Calculated properties

The (0001) surface of SrAlGeH (space group P3m1) was studied in r2SCAN (remark: may be polar), where its surface energy equals 0.79 J/m².
Within r2SCAN, the Hf3Ti2N6 (0001) surface (space group P63/mmc, No. 194) is found to have a surface energy of 0.51 J/m².
Within r2SCAN, the EuB2O4 (010) surface (space group Pccn, No. 56) is found to have a surface energy of 0.39 J/m².
Within r2SCAN, the Cu2PtSiSe4 (213) surface (space group I-42m, No. 121) is found to have a surface energy of 0.23 J/m².
Within r2SCAN, the (213) surface of ZnBeSnSiN4 (space group I-4) (remark: may be polar) is found to have a surface energy of 2.31 J/m².
the MgZrS2 (10-10) surface (space group P63/mmc, No. 194) was studied in r2SCAN, where its surface energy equals 1.31 J/m².
the CaLuCuS3 (100) surface (space group Pnma, No. 62) was studied in r2SCAN, where its surface energy equals 0.71 J/m².
the CsLi4BaSrLaAl12N16 (210) surface (space group I-4, No. 82) was studied in r2SCAN, where its surface energy equals 1.30 J/m².